DFT results

In7As5Sb2 [Cm], neutral In vacancy (site 4 of 7), 42-atom cell, from the pure elements; PBEsol (remark: doubtful); defect formation energy 1.68 eV
Zn10Cu2La [P-1], neutral oxygen interstitial (O_i), 26-atom cell, from the pure elements; BEEF-vdW (remark: doubtful: it includes the strain energy of another functional's geometry); defect formation energy -2.10 eV